Computed values

CHGNet 0.3.0 (machine-learned potential) predicts that Ti2AlN (P6_3/mmc) has an average volume per atom of 13.2 A^3/atom.
PBEsol gives Ga3Al2PAs4 (R3m) (-2.4% uniaxial strain along [11-20]) a lowest zone-center optical phonon frequency (negative if imaginary) of 44.31 cm-1.
HSEsol+SOC predicts that Zr3TiN (Pm-3m) has a lowest zone-center optical phonon frequency (negative if imaginary) of 145.6 cm-1.
vdW-DF-cx gives Ti2CoP (Amm2) an average volume per atom of 13.5 A^3/atom.
PBEsol gives Sr2AuP (R3m) an electron effective mass of 0.36 m_0.
r2SCAN+D3(BJ)-ATM predicts that RuB (I4_1md) has an average volume per atom of 10.1 A^3/atom.
TASK predicts that Sr2Ca4P3At3 (C2/m) (remark: doubtful) has an electron effective mass of 0.51 m_0.
revPBE0 predicts that Al4Se3S3 (Cm) (uniaxially strained by -0.5% along [001]) has a calculated bandgap energy of 3.09 eV.
HSE06 gives V3Mn (Cmmm) an average volume per atom of 12.2 A^3/atom.
PBEsol gives FeTaO4 (I-4m2) ((001)-plane biaxial strain: -3.6%) an average volume per atom of 11.9 A^3/atom.
HSEsol predicts that VRuCuZn (F-43m) (remark: doubtful) has an average volume per atom of 12.9 A^3/atom.
PBEsol gives GaAlS2Se (Cm) a static dielectric constant of 9.5.